Task: estimate the HISS result for the cubic Ir-Ni-Cu-Al compound IrNiCuAl (110) surface (F-43m) (4.1-Å-thick slab).
Answer: work function φ 4.82 eV

Q: What does r2SCAN give for the tetragonal Cr-Al compound CrAl (100) surface (P4/nmm) (11.9-Å-thick slab)?
A: The work function φ is 4.26 eV.

Task: estimate the HISS result for the monoclinic Co-Pt-Ni compound Co2PtNi8 (100) surface (C2/m) (12.3-Å-thick slab) (remark: doubtful: the run may have ended in a false, metastable or unconverged electronic or spin state).
Answer: work function φ 3.89 eV

Task: estimate the N12 result for the tetragonal Ta-Ru-Cu compound TaRuCu2 (100) surface (I4/mmm) (9.1-Å-thick slab).
Answer: work function φ 4.17 eV

Q: What does LDA give for the (001) surface plane of cubic MgTi4O8 (magnesium titanium oxide) (F-43m) (8.4-Å-thick slab)?
A: The work function φ is 3.76 eV.

Task: estimate the r2SCAN result for the tetragonal Nb-Rh-Pt compound Nb4RhPt3 (110) surface (P4/mmm) (3.9-Å-thick slab).
Answer: work function φ 4.25 eV

Task: estimate the HSE06 result for a (10-10) surface slab of Au-Bi compound AuBi (approx. thickness 12 Å, Sb instead of the outermost Bi).
Answer: work function φ 4.51 eV

Task: estimate the HSE06 result for a (110) surface slab of Sc-Pd-Zn compound Sc3Pd2Zn (thickness: approx. 9 Å).
Answer: work function φ 3.56 eV

Q: What does PBEsol give for the (11-20) surface plane of rhombohedral Pt2AgB (platinum silver boride) (R3m) (4.5-Å-thick slab)?
A: The work function φ is 5.04 eV.

Task: estimate the PBEsol result for the rhombohedral V-Cr compound V4Cr (10-11) surface (R-3m) (6.9-Å-thick slab).
Answer: work function φ 3.74 eV

Task: estimate the r2SCAN result for the cubic V-W compound VW (111) surface (Fd-3m) (14.1-Å-thick slab).
Answer: work function φ 3.89 eV

Q: What does PBEsol give for the orthorhombic TiNiGeSi (100) surface (Pmn21) (5.8-Å-thick slab)?
A: The work function φ is 4.50 eV.

Task: estimate the optB88-vdW result for a 2D slab of monoclinic HfZrS2Te2 (C2/m) (1L).
Answer: work function φ 5.10 eV

Q: What does HSE06 give for the orthorhombic Hf3Pd2NiGaAl2 (010) surface (Amm2) (18.2-Å-thick slab)?
A: The work function φ is 4.14 eV.

Task: estimate the HSE06 result for the monoclinic Pd-Au-Sn compound Pd4AuSn (100) surface (C2/m) (4.2-Å-thick slab).
Answer: work function φ 4.53 eV

Q: What does r2SCAN give for the hexagonal Sc-Ru-Ga compound Sc6RuGa2 (10-10) surface (P-62m) (13.2-Å-thick slab)?
A: The work function φ is 3.30 eV.

Task: estimate the PBEsol result for the hexagonal Cu-Sn compound Cu2Sn3 (0001) surface (P63/mmc) (12.6-Å-thick slab).
Answer: work function φ 4.18 eV

Q: What does PBEsol give for the (100) surface of ScRu4Sn3 (I4/mmm) (9.0 Å film)?
A: The work function φ is 4.61 eV.

Task: estimate the r2SCAN+rVV10 result for the (001) surface of Ba2ScO4 (I4/mmm) (13.2 Å film).
Answer: work function φ 4.37 eV

Q: What does HSE06 give for the (010) surface of Ca2PdAu (P21/m) (8.9 Å film)?
A: The work function φ is 2.93 eV.

Q: What does HSE06 give for the (100) surface plane of orthorhombic Y3GaSi3 (yttrium gallium silicide) (Imm2) (9.7-Å-thick slab)?
A: The work function φ is 3.74 eV.

Task: estimate the r2SCAN result for the tetragonal Nb-Ir compound NbIr2 (001) surface (I41/amd) (12.0-Å-thick slab).
Answer: work function φ 4.97 eV

Task: estimate the r2SCAN+SOC result for a (100) surface slab of Pd-Pb compound PdPb2 (approx. thickness 14 Å, Sn instead of the outermost Pb).
Answer: work function φ 4.33 eV

Task: estimate the HSE06 result for the (100) surface of LaIrPtSi2 (P4/nmm) (8.4 Å film).
Answer: work function φ 4.22 eV

Task: estimate the HSEsol result for the tetragonal Mn-Co-Ga compound MnCo2Ga3 (110) surface (P4/mmm) (5.9-Å-thick slab) (remark: doubtful: the run may have ended in a false, metastable or unconverged electronic or spin state).
Answer: work function φ 4.54 eV

Q: What does r2SCAN give for the (100) surface plane of tetragonal LaAu2GaSi (lanthanum gold gallium silicide) (P4/nmm) (8.7-Å-thick slab)?
A: The work function φ is 4.18 eV.

Q: What does BEEF-vdW give for the (100) surface of HfFeNiSi2 (I-4m2) (7.4 Å film)?
A: The work function φ is 4.77 eV.

Q: What does PBEsol give for the (110) surface of ZrNiCuAl (F-43m) (6.5 Å film)?
A: The work function φ is 4.13 eV.

Task: estimate the PBEsol result for the (10-10) surface plane of rhombohedral NiRhF6 (nickel rhodium fluoride) (R-3) (5.7-Å-thick slab).
Answer: work function φ 7.81 eV

Q: What does HSE12s+SOC give for the cubic Sc-Ir-Ag compound Sc2IrAg (110) surface (Fm-3m) (6.9-Å-thick slab)?
A: The work function φ is 3.79 eV.

Q: What does PBEsol give for the (010) surface of Mg2Ir2Al (Immm) (11.1 Å film)?
A: The work function φ is 3.98 eV.

Q: What does SOGGA give for the tetragonal Ir-Au-Zn compound IrAu2Zn5 (100) surface (I4/mmm) (8.0-Å-thick slab) (remark: doubtful: the cells may differ in a second way, such as a distortion that only some of them made, so their differences needn't come from the stated change)?
A: The work function φ is 4.20 eV.